Calculated properties

hexagonal Kr (krypton) in No. 194 / LDA / volume: 37.8 Å³ per atom
rhombohedral K$_{3}$AlF$_{6}$ (tripotassium hexafluoroaluminate) in No. 148 / SOGGA / volume: 15.5 Å³ per atom